Calculations on a free-standing 2D crystal of mercury selenide [Pnma, orthorhombic] (1 layer thick) with r2SCAN+D3(BJ) (remark: doubtful: it relaxed to a cell whose proportions differ from the given one's by over 8%) yield a reciprocal of the direction-averaged inverse hole effective mass of 0.316 m₀. With HSE06, we obtain for orthorhombic calcium titanate [Pnma, orthorhombic] a calculated max. energy gap near EF of 3.948 eV and a calculated ε(lowest unoccupied) − ε(highest occupied) of 3.948 eV. In experiments on it, the band gap is 3.5 eV (powder).